First-principles data

We ran HSE06 on a 2D sheet of 1T-SnSSe (1L) (remark: doubtful) and found that its electron affinity is 5.2 eV.

When a 2D sheet of CrSiTe3 (chromium silicon telluride) in No. 148 (3-layer-thick film) is calculated with rVV10, the electron affinity is 4.6 eV.

We ran r²SCAN+rVV10 on a 2D sheet of ordered In0.5Ga0.5S in No. 164 (1L) (remark: doubtful) and found that its electron affinity is 4.0 eV.

We ran HSE06@PBE on a 2D sheet of Si2GeP3 (remark: doubtful: the result may have an error that comes from the set-up or the analysis) and found that its electron affinity is 3.7 eV.

When the (110) face of SiO2 (silica) in No. 20 (d_slab = 12.9 Å) is calculated with LDA, the electron affinity is 4.8 eV. Experimentally, SiO2 (amorphous) has an electron affinity of 0.9 eV (300 K, approximate).

We ran PBEsol+D3(BJ) on wurtzite cadmium telluride(11-20) surface (d_slab = 11.6 Å) and found that its electron affinity is 3.7 eV. Experiment gives CdTe (F-43m) an electron affinity of 4.5 eV (300 K).

We ran rSCAN on the (001) surface of NaSi2 in P4132 (6.4 Å film) and found that its electron affinity is 4.0 eV.

We ran PBEsol on the (11-20) face of ZnSiN2 (zinc silicon nitride) in No. 156 (d_slab = 9.1 Å) and found that its electron affinity is 4.1 eV.

When HgGeSe2(100) surface in No. 31 (d_slab = 7.8 Å) is calculated with HSE06, the electron affinity is 5.0 eV.

We ran revPBE+D3(BJ) on a 2D sheet of In6Se5S in No. 8 (2-layer-thick film) (remark: doubtful) and found that its electron affinity is 4.6 eV.

When BAl2P2As(100) surface in No. 44 (d_slab = 5.5 Å) is calculated with SCAN, the electron affinity is 5.2 eV.

When a sheet of SnPtS2Se2 in Pm (1 layer) is calculated with PBE+D3(BJ) (remark: doubtful), the electron affinity is 4.5 eV.